First-principles data

WC predicts that the (100) LaRhGe3 surface [I4mm] (d_slab = 8.8 Å) has a surface energy of 1.15 J/m². PBE+D3(BJ) gives a sheet of MoSeTe [P-3m1] (4 layers) a mean distance to the nearest neighbour of 2.598 Å, a height between the outermost atoms of 23.28 Å and a mean spacing of the layers of 6.566 Å. DFT-PBE predicts that the (111) L12 MnZn3 surface [Pm-3m] (d_slab = 8.8 Å) (remark: not the ground state) has a surface energy of 1.03 J/m². PBE+D3(BJ) gives a Va_Se× center in HfReS2Se2 [P-6m2] (24-site supercell) a density of states within about 0.4 eV of the Fermi level of 0.534 states/eV per atom. DFT (LDA) gives GaAl2 [I4/mmm] (remark: doubtful) a mean Fermi velocity of 11.64 10⁵ m/s. PBE+D3(BJ) gives W2TiVS5Te3 [Cm] a formation energy of -0.72 eV per atom. DFT-PBEsol predicts that a Va_Ni× center in Fe3Co2Ni [P4/mmm] (24-site supercell) (remark: doubtful: the result may have an error that comes from the set-up or the analysis) has a mean outward shift of the defect site's first shell of neighbours of -0.048 Å. EAM (force field) gives the (110) B2 CoAl surface [Pm-3m] (d_slab = 6.0 Å) a surface energy of 2.83 J/m². DFT-PBEsol gives Bi substituting for Te (site 2 of 3) in Cd5HgS3Te3 [P3m1] (1 in 9) a lattice constant a of 4.330 Å, a lattice constant c of 21.63 Å, a mean distance from the doped site to its 4 nearest neighbours of 2.811 Å and a change in volume per atom of 0.235 %. DFT-PBEsol gives a neutral P-on-In antisite (next to 1 As and 3 P) in In2PAs [P3m1] (36-atom cell) a mean outward shift of the defect site's first shell of neighbours of -0.141 Å and a largest shift of a host atom of 0.223 Å. PET-MAD-S 1.6+D3(BJ) (machine-learned potential) predicts that a 2D form of beta-GaS [P63/mmc] (4-layer stack) has a cleavage energy of 0.31 J/m². DFT-PBE gives a Va_Ga× center in GaAlN2 [P3m1] (36-site supercell) a mean outward shift of the defect site's first shell of neighbours of 0.165 Å and a largest shift of a host atom of 0.185 Å. DFT (LDA) predicts that RbLiO [P63/mmc] has a formation energy of -1.57 eV per atom. r2SCAN+D3(BJ) gives an As_Se center in β-InSe (1 in every 16 substituted) a substitution energy of 1.77 eV. DFT-PBE predicts that the (11-20) Ti2InC MAX phase surface (d_slab = 7.8 Å) (remark: doubtful: it includes the strain energy of another functional's geometry) has a surface energy of 2.31 J/m². DFT-PBEsol gives HfZrNbGeO8 [Pm] a mean distance from Nb to its 7 nearest neighbours of 2.079 Å and a mean distance from Ge to its 7 nearest neighbours of 2.184 Å.